DFT results

Ag6InSn [Pmm2] | PET-OMat-S (machine-learned potential) | V/N: 19.8 Å³ per atom
tetragonal Ti2PtCu [P4/mmm] | DFT (LDA) | electronic DOS in a window of about ±0.2 eV centered on the Fermi energy: 1.278 states/eV per atom
orthorhombic Pd3FeSn2 [Pnma] | DFT-PBE | maximum local spin moment: 2.780 μ_B
Al4PSbAs2 [I-4], +0.8% biaxial strain in the (110) plane | DFT-r2SCAN | lattice parameter a: 5.761 Å | c-axis length: 11.58 Å | density: 3.549 g/cc | average nearest-neighbor distance ⟨d_NN⟩: 2.456 Å | shortest center-to-vertex distance in the Sb coordination polyhedron: 2.625 Å | maximum distance from Sb to its first-shell neighbors: 2.634 Å
monoclinic V7AgO12 [C2/m] | PBE+U | V/N: 10.8 Å³ per atom
triclinic ordered WS1.25Se0.75 [P1] | DFT (LDA) (remark: doubtful: it includes the strain energy of another functional's geometry) | total energy with respect to the Cm configuration with 45% unlike-atom pairs: -2.079 meV atom⁻¹
ZnSiSb2 [P3m1] | SevenNet-0 (machine-learned potential) (remark: without LO-TO splitting) | maximum zone-center phonon frequency (no LO-TO splitting): 306 cm-1
Li2In2Sn2Sb3As [Fmm2], on the lattice of Li2Ag2Sn2Sb3As | DFT-PBE | electronic DOS in a window of about ±0.2 eV centered on the Fermi energy: 0.555 states/eV per atom